DFT results

crystal, method, remark, ΔEr (each adsorbed species calculated separately) [eV]
CHCHCHCHCC_ads → CCHCHCHCC_ads + H_ads on silicon-terminated tetragonal WSi2(112), r2SCAN+rVV10//rev-vdW-DF2, not checked against measurements; the surface itself rearranges, -0.21